Calculated properties

Mo3Se8W in Pmm2, No. 25 by rev-vdW-DF2 -> longest distance from Mo to its first shell of neighbours 2.545 Å
Mo3S8Ta in Imm2, No. 44, uniaxial strain ε = +0.5% along [010] by PBE+D3(BJ) -> longest distance from Mo to its first shell of neighbours 2.411 Å, mean transverse strain -0.018 %
MoPt2Si3 in Pmc21, -1.5% uniaxial strain along [001] by DFT-PBEsol -> longest distance from Mo to its first shell of neighbours 2.914 Å, mean transverse strain 0.388 %
TaVMoO8 in Cm, -4.5% biaxial strain in the (100) plane by DFT (r2SCAN) -> longest distance from Mo to its first shell of neighbours 2.069 Å, strain normal to the (100) plane 3.638 %
Mo3ReS8 in Imm2, No. 44, uniaxial strain ε = +2.4% along [100] by PBE+D3(BJ) -> longest distance from Mo to its first shell of neighbours 2.424 Å, mean transverse strain -0.546 %
FeMoTi2 in P2/m, No. 10, uniaxial strain ε = +2% along [001] by DFT-PBE -> longest distance from Mo to its first shell of neighbours 3.123 Å, mean transverse strain -0.599 %
WMo3Te8 in Imm2, +1% uniaxial strain along [001] by rev-vdW-DF2 -> longest distance from Mo to its first shell of neighbours 2.742 Å, mean transverse strain -0.221 %
MoW in Cmmm, No. 65, (001)-plane biaxial strain: -2% by DFT-PBE -> longest distance from Mo to its first shell of neighbours 2.762 Å, strain normal to the (001) plane 1.855 %
MoO9W2 in Cmmm, No. 65, uniaxial strain ε = -0.8% along [001] by DFT-PBE -> longest distance from Mo to its first shell of neighbours 1.913 Å, mean transverse strain 0.058 %
MoS8TiZr2 in P2/m, No. 10, uniaxial strain ε = -1% along [100] by rev-vdW-DF2 -> longest distance from Mo to its first shell of neighbours 2.462 Å, mean transverse strain 0.188 %
Hf3MoN4 in Pmn2_1, No. 31, uniaxial strain ε = +0.8% along [001] by DFT (LDA) -> longest distance from Mo to its first shell of neighbours 2.264 Å, mean transverse strain -0.169 %
Mo3PtTe8 in Pmm2, No. 25, (010)-plane biaxial strain: +1.5% by rVV10 -> longest distance from Mo to its first shell of neighbours 3.193 Å, strain normal to the (010) plane -1.254 %